DFT results

Task: estimate the HLE17 result for a neutral Ni-on-Al antisite defect (9-fold site) in Al5La3Ni in P31m, No. 157 (supercell of 27 atoms).
Answer: density of states within about 0.4 eV of the Fermi level 1.003 states/eV per atom